Q: What does DFT-PBEsol give for the (010) surface of Rb2LiVS4 (Fddd) (6.5 Å film)?
A: The E_vac − E_CBM is 3.37 eV.

Task: estimate the DFT-PBEsol result for Fe₄Co₄Ni₅ intermetallic (I4/m).
Answer: unit-cell edge length a 8.910 angstrom, unit-cell parameter c 3.495 angstrom, calculated density 9.008 g cm⁻³, mean nearest-neighbour (NN) spacing 2.442 angstrom and minimum interatomic distance 2.433 angstrom

Task: estimate the SevenNet-0 (machine-learned potential) result for Sr₃PdCu intermetallic (P2₁/m).
Answer: arithmetic mean of the Voigt and Reuss shear moduli 9.91 GPa, isotropic Young's modulus in the Voigt–Reuss–Hill (VRH) scheme 25.82 GPa, Poisson's ratio (Voigt–Reuss–Hill average) 0.303, polycrystalline longitudinal sound velocity 2.888 km s⁻¹, S-wave velocity of the polycrystalline material 1.535 km s⁻¹ and Θ_D (elastic) 157.3 K

Q: What does DFT-PBEsol give for a (0 1 0)-oriented surface of K₂HgTe₂ (potassium mercury telluride) (C2/m) (10.6 Å film)?
A: The E_vac − E_CBM is 3.00 eV.

Task: estimate the r2SCAN+rVV10 result for a sheet of TaWSe4 (Pmma) (1 layer).
Answer: heat of formation -0.68 eV atom⁻¹

Q: What does optB88-vdW give for Au substituting for Rh in TiRh3 (P63/mmc) (1 in 18) (remark: doubtful: it includes the strain energy of another functional's geometry)?
A: The substitution energy is 0.32 eV.

Task: estimate the CAM-B3LYP result for In replacing Pd (In_Pd) in K₂PdF₃Cl (Amm2) (1 in 4).
Answer: calculated max. energy gap near E_F 6.038 eV, calculated energy gap between occupied and unoccupied states 6.038 eV, total magnetization of the cell 1 μB and maximum spin magnetic moment on a single atom 0.825 μB

Q: What does DFT-HSE06 give for Al substituting for Ga in Ti4GaSn (P-6m2) (1 in 6)?
A: The substitution energy is 0.21 eV.

Task: estimate the DFT-PBEsol result for MgIrZn₂ intermetallic (I4/mmm).
Answer: incompressibility 138 GPa

Task: estimate the SevenNet-0 (machine-learned potential) result for ScTiHf₂Pd₁₂ intermetallic (I4/mmm).
Answer: heat of formation -0.81 eV atom⁻¹

Task: estimate the DFT-HSE06 result for a neutral I interstitial (Iᵢ) in SrI₄ (strontium iodide) (P1̄) (30-atom cell).
Answer: maximum change in position of a host atom 2.151 angstrom

Q: What does mBEEF give for LaAgSeTe (R3̄m)?
A: The calculated bandgap energy is 1.77 eV.

Q: What does DFT-HSE06 give for Sr₄As₂Te (Fd3̄m)?
A: The calculated max. energy gap near E_F is 1.867 eV and the calculated energy gap between occupied and unoccupied states is 1.867 eV.

Task: estimate the DFT (LDA) result for Co₃NiAu₂Cu₂N₂ (Fmmm).
Answer: magnetic moment per atom 0.33 μ_B/atom

Q: What does optB88-vdW give for Zr replacing Hf (Zr_Hf) in Hf₃N (hafnium nitride) (P6₃22) (1 in 18)?
A: The DOS near E_F (about ±0.4 eV) is 0.576 states/eV per atom.

Q: What does DFT-r2SCAN give for a sheet of SnAs?
A: The E_vac − E_CBM is 4.10 eV.